Simulation summary

We ran r²SCAN on YNi4Ga6 (space group P-6m2) and found that its shear modulus μ is 48 GPa and its Young's modulus of elasticity is 128 GPa.

When Mn3GeO6 (space group R3) is calculated with r2SCAN+U, the shear modulus μ is 72 GPa and the Young's modulus of elasticity is 191 GPa.